DFT results

## In4AlAsBi4 (R3m)
PET-MAD-S 1.6+D3(BJ) (machine-learned potential) results
lowest zone-centre optic mode frequency (negative when imaginary): 22.49 cm^-1
lattice thermal conductivity at 300 K, averaged over x, y and z: 5.907 W/m-K
lattice contribution to the thermal conductivity normal to the c axis at 300 K: 6.431 W/m-K
phonon thermal conductivity along the c-axis at 300 K: 4.858 W/m-K
mean κ_lat of the monoisotopic crystal at T = 300 K: 5.909 W/m-K

## hexagonal Pd2Ge (P-62m), ε_biax = +2% in the (0001) plane
r2SCAN results
lowest zone-centre optic mode frequency (negative when imaginary): 54.06 cm^-1

## Sr4ZnAu (P4/mmm)
MACE-MPA-0 (machine-learned potential) results
lowest zone-centre optic mode frequency (negative when imaginary): 19.96 cm^-1

## CoCu2In2 (P3m1), 16 GPa
r2SCAN results
remark: doubtful
lowest zone-centre optic mode frequency (negative when imaginary): 113.0 cm^-1